DFT results

the aqueous equilibrium [Ga(H2O)6]³⁺ + C3H5O3⁻ ⇌ [Ga(C3H5O3)(H2O)4]²⁺ + 2 H2O, ligand, in any protonation state: L-lactate; DLPNO-CCSD(T)/CBS//B3LYP-D4 plus ωB97M-V/SMD solvation with no outer waters (remark: the same calculation in ωB97M-V/SMD missed its lab check; the method's mean absolute error on like measurements is 9.5 log units); log10 of the stability constant at 25 °C 14.9
methylated amorphous SiO2 (a model of SiOCH), with 2.8 Si-CH3 and 1.4 OH per nm², pyrrole adsorbed, 1.45 nm² cell; optB88-vdW//r2SCAN+rVV10 (remark: not checked against measurements; one patch of a glass that a learned potential made; the slab may have a lower form); adsorption energy of the intact molecule, negative when bound -0.81 eV
the reaction AlF* + H* → Al* + HF* on Ru(0001); harmonic transition-state theory on r2SCAN+rVV10//rev-vdW-DF2 (remark: the same calculation in rev-vdW-DF2 missed its lab check on barriers; only an estimate, as no saddle converged); 200 °C forward rate constant per site at unit coverages, log10(k/s⁻¹) -14.4; 300 °C forward rate constant per site at unit coverages, log10(k/s⁻¹) -9.3; 400 °C forward rate constant per site at unit coverages, log10(k/s⁻¹) -5.7; 300 °C reverse rate constant per site at unit coverages, log10(k/s⁻¹) 12.8
clean Si(100)-p(2×2) surface with asymmetric dimers, surface Si atom (bonded to 3 Si, and to N of the adsorbate; 0.4 Å below the adsorbate-free surface's top heavy atom) beside intact adsorbed aniline, coverage 0.85 × 10¹⁴ cm⁻²; PBEsol ΔSCF on r2SCAN+rVV10 geometries; Si 2p3/2 binding energy (referenced to the vacuum level of the adsorbate-free surface, calibrated to one measured line) 105.14 eV; ΔBE(Si 2p3/2) vs. the substrate peak 0.79 eV
amorphous InGaZnO4 of low density (5.24 g/cm³), O atom (bonded to 2 Ga and 2 Zn; 3.97 Å from the defect) at an O vacancy (charge +2; the missing O was bonded to 2 In and 2 Zn; nearest metals In at 2.0 Å, Zn at 2.2 Å, Zn at 2.3 Å, Ga at 3.4 Å and Ga at 3.8 Å); LAK on r2SCAN geometries (remark: such values missed their lab check; a learned potential made the glass; includes a lasting rearrangement of the glass; the sign means little, as η is near 1); ¹⁷O quadrupole coupling C_Q (eQV_zz/h) -2.53 MHz
InGaZnO4:Nb (R3m) at a doping concentration of 7.7×10²⁰ cm⁻³ (6.25% of Ga replaced), non-SOC calculation, crystal with distinct Ga and Zn layers, ordered array of charge-neutral dopants, local symmetry Cs, undoped lattice constants from r2SCAN; TASK on r2SCAN geometries (remark: not checked against measurements; another form is close in energy, and other methods may prefer it); atom-projected weight of Nb at the conduction band edge EC 0.5 %; conduction-band-edge spin splitting ΔEc (minority − majority) 0.019 eV
SiH2Cl2 adsorbed on bare hexagonal La2O3(0001), coverage 0.83 per nm², intact; rev-vdW-DF2//r2SCAN+rVV10 (remark: not checked against measurements; at best metastable, as a reacted form is lower in r2SCAN+rVV10); adsorption energy, defined as E(adsorbate/surface) − E(surface) − E(free adsorbate) -1.08 eV
Si0.5Ge0.5(100) 2×1 with a single H bonded to each dimer atom, etch step (*Ge)2(*SiH)GeF + HF(g) → (*Ge)(*SiH)GeF2 + *GeH (HF breaking the Ge-Ge back bond), 1.22 nm² supercell; r2SCAN+rVV10 (remark: one random arrangement of the alloy); Ge-F distance of the newly formed bond in the product 1.74 Å; Ge-H distance of the newly formed bond in the product 1.54 Å